[RPBE ΔSCF on r2SCAN+rVV10 geometries] NH/TiN(111) (1 ML, bulk-continuation N sites), N atom (in C4H12NSi; bonded to 2 C and Si) of the adsorbed product of the step N-H* + SiH2(NEt2)2 → N-SiH2(NEt2)* + HNEt2, adsorbate coverage of 1.08 per nm² (remark: its lab check passed, but had no case like this; an idealized termination; the product may have lower forms; the hole is probably overscreened in this small cell): core-level N 1s binding energy (from the Fermi level, calibrated to one measured line) = 399.28 eV, core-level N 1s binding-energy shift (relative to the substrate's own line) = 2.06 eV
[RPBE ΔSCF on r2SCAN+rVV10 geometries] clean Ru(0001) surface, N atom (bonded to 2 C and Zr) of intact adsorbed ZrCp(NMe2)3, adsorbate coverage of 0.99 per nm² (remark: its lab check passed, but had no case like this; partly dissociated, with a bond stretched by over 18%; the hole is probably overscreened in this small cell; a charge-transfer final state, so the main line may lie higher): core-level N 1s binding energy (from the Fermi level, calibrated to one measured line) = 398.01 eV
[r2SCAN ΔSCF on r2SCAN+rVV10 geometries] hydroxylated hexagonal La2O3(0001), with 10.0 OH per nm², N atom (in C6H18N3Ta; bonded to 2 C and Ta; N-C 1.44 Å, N-Ta 2.08 Å; one of 2 alike) of the adsorbed product of the step O-H* + O-Ta(NMe2)4* → (O)2Ta(NMe2)3* + HNMe2 (earlier: Ta(NMe2)5 binds at O-H and loses NMe2 as HNMe2), coverage 0.83 per nm² (remark: its lab check passed, but had no case like this; one of several forms of this termination; the surface is metastable, as it has a lower form; the product may have lower forms; a little less sure, as it converged slowly): core-level N 1s binding energy (from the vacuum level of the adsorbate-free surface, calibrated to one measured line) = 400.75 eV
[PBEsol ΔSCF on r2SCAN+rVV10 geometries] clean Rh(111) surface, N atom (bonded to H and 2 C, and to Rh of the surface) of intact adsorbed HNEtMe, adsorbate coverage of 1.01 per nm² (remark: its lab check passed, but had no case like this): core-level N 1s binding energy (from the Fermi level, calibrated to one measured line) = 399.75 eV
[HSE06 ΔSCF on r2SCAN+rVV10 geometries] clean β-Si3N4(0001) surface, N atom (bonded to 2 H and N, and to Si of the surface; donating 2 H bonds to N) of intact adsorbed N2H4, adsorbate coverage of 0.67 per nm² (remark: its lab check passed, but had no case like this; the surface is metastable, as it has a lower form): core-level N 1s binding energy (from the vacuum level of the adsorbate-free surface, calibrated to one measured line) = 406.90 eV, core-level N 1s binding-energy shift (relative to the substrate's own line) = 4.24 eV
[HSE06 ΔSCF on r2SCAN+rVV10 geometries] (100)-oriented Si0.5Ge0.5 with a bare surface (tilted dimers, p(2×2) superstructure), N atom (bonded to 2 H and N) of intact adsorbed N2H4, adsorbate coverage of 0.82 per nm² (remark: one random arrangement of the alloy; less sure, as electrons probably drifted into a level that the hole pulls down): core-level N 1s binding energy (from the vacuum level of the adsorbate-free surface, calibrated to one measured line) = 405.49 eV
[r2SCAN ΔSCF on r2SCAN+rVV10 geometries] clean Cu(100) surface, N atom (bonded to 2 H, and to 2 Cu of the surface) of intact adsorbed NH2, adsorbate coverage of 0.99 per nm²: core-level N 1s binding energy (from the Fermi level, calibrated to one measured line) = 397.55 eV
[PBEsol ΔSCF on r2SCAN+rVV10 geometries] clean Co(0001) surface, N atom (bonded to N, and to Co of the surface) of intact adsorbed N2, adsorbate coverage of 1.19 per nm²: core-level N 1s binding energy (from the Fermi level, calibrated to one measured line) = 400.24 eV
[r2SCAN ΔSCF on r2SCAN+rVV10 geometries] monoclinic HfO2(-111) fluorinated to 18.3 F atoms/nm², N atom (bonded to 2 C and Si) of intact adsorbed SiH(NMe2)3, adsorbate coverage of 0.76 per nm² (remark: its lab check passed, but had no case like this; the surface is metastable, as it has a lower form; a bond of the surface opens): core-level N 1s binding energy (from the vacuum level of the adsorbate-free surface, calibrated to one measured line) = 406.69 eV
[r2SCAN ΔSCF on r2SCAN+rVV10 geometries] hydroxylated monoclinic ZrO2(-111) surface (4.5 bridging OH/nm²), N atom (bonded to 2 C and Si; accepting an H bond from O) of intact adsorbed SiH2(NEt2)2, adsorbate coverage of 0.75 per nm² (remark: its lab check passed, but had no case like this; a bond of the surface opens): core-level N 1s binding energy (from the vacuum level of the adsorbate-free surface, calibrated to one measured line) = 402.86 eV
[r2SCAN ΔSCF on r2SCAN+rVV10 geometries] α-cristobalite SiO2(101) with 4.9 F per nm², N atom (bonded to 2 C and Sn, and to Si of the surface) of intact adsorbed Sn(NMe2)4, coverage 0.61 per nm² (remark: its lab check passed, but had no case like this): core-level N 1s binding energy (from the vacuum level of the adsorbate-free surface, calibrated to one measured line) = 405.37 eV
[PBEsol ΔSCF on r2SCAN geometries] m-phase HfO2(010) film between TiN(001) contacts, N atom (bonded to 5 Ti at 2.09 to 2.21 Å and 1 Hf at 2.16 Å; 3.0 Å from the defect's centre; in the electrode's outer plane) at F on N's site (in the electrode's outer plane) in a stack (remark: atoms' shifts narrowly missed their lab check; one small model of the interface; the stack has a lower, rebuilt form): core-level N 1s binding energy (from the Fermi level, calibrated to one measured line) = 397.58 eV, core-level N 1s binding-energy shift (relative to the mean line inside the electrode without the defect) = 0.32 eV, initial-state part of the N 1s shift (relative to the mean line inside the electrode without the defect) = 0.17 eV, final-state (screening) part of the N 1s shift (relative to the mean line inside the electrode without the defect) = 0.15 eV